HSE06 predicts that tetragonal LaP2O4I in P4/mmm has a theoretical band gap of 0.0 eV.

r2SCAN gives monoclinic Ga3GeCN3 in Pm a lattice constant a of 5.216 Å, a lattice constant b of 3.195 Å, a lattice constant c of 5.531 Å, a density of 6.051 g/cm³, a mean distance to the nearest neighbour of 1.932 Å and a β of the conventional cell of 90.13 °.

GLLB-SC predicts that rhombohedral Pb3SnO6 in R-3 has a theoretical smallest direct gap of 2.467 eV.

MGGAC predicts that trigonal GeSb4Te7 (+1.5% uniaxial strain along [11-20]) has a theoretical smallest direct gap of 0.420 eV.